Simulation summary

Calculations on a surface Ru atom (bonded to H and 9 Ru; level with the adsorbate-free surface's top heavy atom; one of 2 alike) beside intact adsorbed Mo(NMe2)4 on pristine ruthenium (0001) substrate (at a coverage of 0.99/nm²) with r²SCAN on r²SCAN+rVV10 geometries yield an atoms-in-molecules (AIM) charge on Ru in the ground state of -0.02 e and a Bader charge of Ru with the core hole (hole charge included) of -0.29 e. Calculations on a surface Ru atom (bonded to 6 Al and 4 Ru, and to Si of the adsorbate; level with the adsorbate-free surface's top heavy atom) beside reacted SiCl4 (split into Cl2Si (on Ru) and 2 × Cl (on Al and Ru)) on bare RuAl(110) (coverage 1.00 per nm²) with r²SCAN on r²SCAN+rVV10 geometries (remark: other products may be lower) yield an atoms-in-molecules (AIM) charge on Ru in the ground state of -2.31 e and a Bader charge of Ru with the core hole (hole charge included) of -2.16 e.